Computed values

Cu2ZnPbS4 in I-42m by DFT (r2SCAN) -> formation energy per atom -0.5 eV/atom
Ga2AlSbAs2 in P3m1 by DFT (PBE) -> formation energy per atom -0.3 eV/atom
orthorhombic NbBiPb2O6 in Amm2, No. 38 by RPBE (remark: doubtful: it relaxed to a cell whose proportions differ from the given one's by over 8%) -> formation energy per atom -1.6 eV/atom
CoSn in Pm-3m by DFT (LDA) -> formation energy per atom 0.1 eV/atom; vs experiment: CoSn (P6/mmm): formation enthalpy = -7 kcal/mol (298 K)